Simulation summary

When the (102) surface of BaZn2Sb2 in Pnma is calculated with r2SCAN+rVV10 (remark: perhaps lowered by a distortion), the E$_{surf}$ is 0.7 J m⁻². When Al$_{16}$Ag$_{15}$KTe$_{8}$Se$_{24}$ in P1, #1 is calculated with HSEsol, the volume is 26 Å^3/atom. When Hg$_{2}$TeBr$_{3}$ in P2$_{1}$/c, #14 is calculated with r2SCAN+D4, the volume is 31 Å^3/atom. When Zr48BO23 in P-31m (no spin) is calculated with r²SCAN, the ΔH$_{f}$ is -1.9 eV/atom. When the (111) surface of cobalt monoboride in Cmcm, #63 (spin-unpolarized) is calculated with r2SCAN+rVV10, the E$_{surf}$ is 2.6 J m⁻². We ran HSE06 on Ag2Mo2O7 in P-1 and found that its magnetization M is 0.0 Bohr magnetons per atom. We ran PBEsol on BiCuSr in P6$_{3}$/mmc, #194 and found that its crystallographic density D$_{x}$ is 7.46 g/cc, its signed distance to the hull of all other phases (positive above) is 49 meV/atom and its electronic density of states at the Fermi level N(E$_{F}$) is 0.05 per eV per atom. When orthorhombic Dy1 Ga2 Pd1 in Cmcm is calculated with r²SCAN, the volume is 18 Å^3/atom. We ran r2SCAN+rVV10 on a neutral Te vacancy in Ag$_{3}$Tb$_{2}$RbTe$_{5}$ in Cmcm, #63 (in the tellurium-rich limit) and found that its formation energy E$_{f}$ is 2.2 eV. When the (001) surface of Na$_{4}$OBr$_{2}$ in I4/mmm, #139 is calculated with r²SCAN, the E$_{surf}$ is 0.2 J m⁻². We ran r²SCAN on Mg2Co3O8 in R-3m and found that its volume is 10 Å^3/atom. When VYO$_{3}$ in Pnma, #62 is calculated with r2SCAN+rVV10, the G is 93 GPa and the Young's modulus E is 242 GPa. We ran r²SCAN on the (221) surface of Ag$_{2}$Pd$_{3}$Ba in Cmmm, #65 and found that its E$_{vac}$ − E$_{F}$ is 3.5 eV. When interstitial Pd in Ag2SnTe2Se in Cmc21 is calculated with r2SCAN+rVV10, against HSE06's band edges, the depth of the donor charge transition level from the CBM is 0.52 eV and the ionization energy of the deepest defect level, measured from the nearer band edge is 0.02 eV. When V$_{5}$ZrC$_{6}$ in C2/m, #12 is calculated with r²SCAN, the magnetization M is 0.0 Bohr magnetons per atom. We ran r²SCAN on TiScO in P4/nmm, #129 and found that its ΔH$_{f}$ is -2.1 eV/atom.